{"compound": "a-Si₃N₄ with 4.3 NH₂/nm² and 4.3 NH/nm²", "system": "reaction Mo(MeCp)(CO)2(NO) → Mo(MeCp)(CO)(NO)* + CO (Mo(MeCp)(CO)2(NO) = dicarbonyl(methylcyclopentadienyl)(nitrosyl)molybdenum), 1.16 nm² cell", "method": "r2SCAN+rVV10", "remark": "its edge-sharing tetrahedra may be unusually reactive; one patch of a glass that a learned potential made; the slab has a lower form", "d(Mo–N) of the new bond in the product [angstrom]": 2.22}